Computed values

Crystal  System  Theory  Remark  Result
amorphous La2Si2O7  reaction Si-O + H2 → Si-H + H-O of one molecule with one Si-O bond, at one 1.61 Å bond picked as typical, with the attacked Si bonded to 4 O, and the leaving O to 1 Si and 2 La at angles of 95° and 139° to the bond  PBE0-D3(BJ) on r2SCAN+rVV10 geometries  a learned potential made the glass  theoretical zone-center band gap of the bare supercell before adding the molecule 6.96 eV; theoretical cell bandgap at the Γ point with the molecule adjacent, prior to reaction 6.97 eV
H₁₂Si₁₀₈ model of a-Si:H with 10% H  reaction Si-H + HBr → Si-Br + H2 of one molecule with one Si-H bond, one typical site, bond length 1.5 Å, first shell of attacked Si: H 1.50 Å, Si 2.33 Å, Si 2.35 Å, Si 2.48 Å, first shell of leaving H: 1 Si  PBE0-D3(BJ) on r2SCAN+rVV10 geometries  a learned potential made the glass  theoretical zone-center band gap of the bare supercell before adding the molecule 2.23 eV; theoretical cell bandgap at the Γ point with the molecule adjacent, prior to reaction 2.23 eV; theoretical electronic gap of the cell at k = 0 in the transition state (TS) 2.22 eV; theoretical supercell band gap at Γ in the product state 2.21 eV